Computed values

compound & case & functional & remark & initial-state Zn 1s binding-energy shift (relative to its element's mean in the defect-free film) [eV] & initial-state Zn 1s binding-energy shift (relative to the same atom without the defect) [eV] \\
\hline
amorphous Ga-Zn oxide (Ga:Zn = 1:1) & Zn atom (bonded to 4 O; to 5 O without the defect; 3.02 Å from the defect) at an O vacancy holding one H (charge -1; as H on metal; the missing O was bonded to 2 Ga and 1 Zn; nearest metals Ga at 1.9 Å, Zn at 2.1 Å, Ga at 2.6 Å, Zn at 3.0 Å and Zn at 3.1 Å) & r2SCAN meta-GGA & not checked against measurements; a learned potential made the glass; metals trap two of the electrons; without the cell's charged background, about 0.2 eV higher per unit of positive charge; with the core hole its sign may differ & -0.05 & -0.16 \\
amorphous In-Ga-Zn oxide (In:Ga:Zn = 1:4:1) & Zn atom (bonded to 4 O; 2.76 Å from the defect) at an O vacancy holding two H (charge +2; as one H on metal and a hydroxyl; the missing O was bonded to 1 In, 1 Ga and 1 Zn; nearest metals Ga at 2.1 Å, Zn at 2.2 Å, In at 2.7 Å, Ga at 2.8 Å and Zn at 3.1 Å) & r2SCAN meta-GGA & not checked against measurements; a learned potential made the glass; without the cell's charged background, about 0.2 eV higher per unit of positive charge; with the core hole its sign may differ & -0.04 & 0.48 \\
amorphous ternary oxide containing gallium and zinc in a mole ratio of 1 to 5 & Zn atom (bonded to 4 O; 2.93 Å from the defect) at interstitial H (charge -1; as a hydroxyl; nearest metals Zn at 2.3 Å, Zn at 2.4 Å, Zn at 2.5 Å, Ga at 2.5 Å and Zn at 2.7 Å) & r2SCAN meta-GGA & not checked against measurements; a learned potential made the glass; metals trap two of the electrons, and in HSE06 such forms are almost never as stable as charge +1; includes a lasting rearrangement of the glass; without the cell's charged background, about 0.2 eV higher per unit of positive charge; with the core hole its sign may differ & 0.01 & -0.11 \\
amorphous ternary oxide containing gallium and zinc in a mole ratio of 1 to 2 & Zn atom (bonded to 4 O; 3.78 Å from the defect) at an O vacancy (charge 0; the missing O was bonded to 1 Ga and 3 Zn; nearest metals Zn at 1.4 Å, Zn at 1.8 Å, Zn at 1.8 Å, Ga at 3.2 Å and Zn at 3.2 Å) & r2SCAN meta-GGA & not checked against measurements; a learned potential made the glass; includes a lasting rearrangement of the glass; with the core hole its sign may differ & -0.22 & 0.21 \\
amorphous In-Ga-Zn-O (In:Ga:Zn = 3:1:2) & Zn atom (bonded to 4 O; 2.92 Å from the defect) at interstitial H (charge -1; as H on metal; nearest metals In at 1.8 Å, Zn at 2.0 Å, Ga at 2.7 Å, In at 2.8 Å and Zn at 2.9 Å) & r2SCAN meta-GGA & not checked against measurements; a learned potential made the glass; usually not the lowest form at this charge; includes a lasting rearrangement of the glass; without the cell's charged background, about 0.2 eV higher per unit of positive charge; with the core hole its sign may differ & -0.11 & -0.43 \\
amorphous ternary oxide containing indium and zinc in a mole ratio of 1 to 5 & Zn atom (bonded to 4 O; 3.78 Å from the defect) at an O vacancy (charge +2; the missing O was bonded to 1 In and 3 Zn; nearest metals Zn at 2.0 Å, Zn at 2.2 Å, Zn at 2.5 Å, In at 2.6 Å and In at 3.3 Å) & r2SCAN meta-GGA & not checked against measurements; a learned potential made the glass; without the cell's charged background, about 0.2 eV higher per unit of positive charge; with the core hole its sign may differ & 0.08 & 0.06 \\
amorphous In-Ga-Zn-O (In:Ga:Zn = 3:1:1) & Zn atom (bonded to 4 O; 3.11 Å from the defect) at interstitial H (charge -1; as a hydroxyl; nearest metals Ga at 2.4 Å, In at 2.5 Å, In at 2.6 Å, Ga at 2.9 Å and In at 3.1 Å) & r2SCAN meta-GGA & not checked against measurements; a learned potential made the glass; it may ionize in a larger cell; metals trap two of the electrons, and in HSE06 such forms are almost never as stable as charge +1; includes a lasting rearrangement of the glass; without the cell's charged background, about 0.2 eV higher per unit of positive charge; with the core hole its sign may differ & 0.27 & 0.21 \\
amorphous In-Ga-Zn oxide (In:Ga:Zn = 10:1:1) & Zn atom (bonded to 4 O; to 5 O without the defect; 2.92 Å from the defect) at an O vacancy (charge +2; the missing O was bonded to 2 In and 1 Ga; nearest metals Ga at 2.1 Å, In at 2.4 Å, In at 2.4 Å, Zn at 2.9 Å and In at 3.5 Å) & r2SCAN meta-GGA & not checked against measurements; a learned potential made the glass; without the cell's charged background, about 0.2 eV higher per unit of positive charge; with the core hole its sign may differ & -0.51 & -0.02 \\
amorphous In-Ga-Zn-O (In:Ga:Zn = 1:3:2) & Zn atom (bonded to 3 O; to 4 O without the defect; 1.78 Å from the defect) at an O vacancy (charge 0; the missing O was bonded to 1 In, 1 Ga and 2 Zn; nearest metals In at 1.5 Å, Zn at 1.8 Å, Ga at 2.0 Å, Zn at 2.5 Å and Ga at 3.6 Å) & r2SCAN meta-GGA & not checked against measurements; a learned potential made the glass; with the core hole its sign may differ & 0.41 & 0.65 \\
amorphous In-Ga-Zn oxide (In:Ga:Zn = 5:1:6) & Zn atom (bonded to 3 O; 2.55 Å from the defect) at interstitial H (charge -1; as a hydroxyl; nearest metals Zn at 2.5 Å, Zn at 2.6 Å, Ga at 2.6 Å, Zn at 2.7 Å and Zn at 3.0 Å) & r2SCAN meta-GGA & not checked against measurements; a learned potential made the glass; it may ionize in a larger cell; metals trap two of the electrons, and in HSE06 such forms are almost never as stable as charge +1; includes a lasting rearrangement of the glass; without the cell's charged background, about 0.2 eV higher per unit of positive charge; with the core hole its sign may differ & 0.62 & -0.22 \\
amorphous In-Ga-Zn-O (In:Ga:Zn = 4:2:3) & Zn atom (bonded to 4 O; 3.99 Å from the defect) at an O vacancy with one H 2.2 Å away (charge -1; as H on metal; the missing O was bonded to 2 In and 2 Ga; the metals nearest to the vacant site are In at 1.5 Å, Zn at 1.7 Å, In at 2.3 Å, Ga at 2.8 Å and Ga at 3.7 Å) & r2SCAN meta-GGA & not checked against measurements; a learned potential made the glass; metals trap two of the electrons, and in HSE06 such forms are almost never as stable as charge +1; without the cell's charged background, about 0.2 eV higher per unit of positive charge; with the core hole its sign may differ & -0.54 & -0.01 \\
amorphous In-Ga-Zn-O (In:Ga:Zn = 2:1:3) & Zn atom (bonded to 4 O; 3.82 Å from the defect) (the lower in shift of 2 such) at interstitial H (charge +1; as a hydroxyl; nearest metals Ga at 2.4 Å, In at 2.5 Å, Zn at 2.6 Å, Zn at 2.7 Å and In at 3.2 Å) & r2SCAN meta-GGA & not checked against measurements; a learned potential made the glass; includes a lasting rearrangement of the glass; without the cell's charged background, about 0.2 eV higher per unit of positive charge; with the core hole its sign may differ & -0.26 & 0.00 \\
amorphous In-Ga-Zn-O (In:Ga:Zn = 3:2:1) & Zn atom (bonded to 4 O; 2.95 Å from the defect) at interstitial H (charge -1; as a hydroxyl; nearest metals Ga at 2.4 Å, In at 2.8 Å, Zn at 2.9 Å, Zn at 3.0 Å and Ga at 3.6 Å) & r2SCAN meta-GGA & not checked against measurements; a learned potential made the glass; it may ionize in a larger cell; metals trap two of the electrons, and in HSE06 such forms are almost never as stable as charge +1; includes a lasting rearrangement of the glass; without the cell's charged background, about 0.2 eV higher per unit of positive charge; with the core hole its sign may differ & 0.20 & 0.25 \\
amorphous In-Ga-Zn-O (In:Ga:Zn = 1:1:4) & Zn atom (bonded to 4 O; 3.37 Å from the defect) at an O vacancy with one H 2.1 Å away (charge -1; as H on metal; the missing O was bonded to 1 Ga and 2 Zn; the metals nearest to the vacant site are Ga at 1.5 Å, Zn at 1.6 Å, Zn at 1.9 Å, Ga at 3.3 Å and Zn at 3.4 Å) & r2SCAN meta-GGA & not checked against measurements; a learned potential made the glass; it may ionize in a larger cell; metals trap two of the electrons, and in HSE06 such forms are almost never as stable as charge +1; without the cell's charged background, about 0.2 eV higher per unit of positive charge; with the core hole its sign may differ & -0.10 & 0.00 \\
amorphous In-Ga-Zn oxide (In:Ga:Zn = 1:1:2) & Zn atom (neighbours O at 1.92, 1.94 and 2.07 Å; H at 1.62 Å; nearest metal Zn at 2.73 Å; 1.62 Å from the defect) at an O vacancy holding one H (charge -1; as H on metal; the missing O was bonded to 1 In, 1 Ga and 2 Zn; nearest metals In at 2.0 Å, Zn at 2.0 Å, Zn at 2.1 Å, Ga at 2.2 Å and Zn at 3.4 Å) & r2SCAN meta-GGA & not checked against measurements; a learned potential made the glass; metals trap two of the electrons, and in HSE06 such forms are almost never as stable as charge +1; without the cell's charged background, about 0.2 eV higher per unit of positive charge; with the core hole its sign may differ & 0.71 & 0.62 \\
amorphous In-Zn oxide (In:Zn = 1:2) & Zn atom (bonded to 4 O; 3.41 Å from the defect) at interstitial H (charge -1; as H on metal; nearest metals Zn at 1.7 Å, In at 2.0 Å, Zn at 2.7 Å, In at 2.8 Å and Zn at 2.9 Å) & r2SCAN meta-GGA & not checked against measurements; a learned potential made the glass; usually not the lowest form at this charge; includes a lasting rearrangement of the glass; without the cell's charged background, about 0.2 eV higher per unit of positive charge; with the core hole its sign may differ & -0.28 & -0.19 \\